Calculated properties

Si$_{4}$CGe$_{3}$ in R3m, silicon-site aluminum (Al$_{Si}$) (site 1 of 4), 6.25% Al substitution by DFT (r2SCAN) → lattice constant a 3.722 Å, lattice constant c 37.13 Å, mean distance from the doped site to its 4 nearest neighbours 2.382 Å, change in volume per atom 0.345 %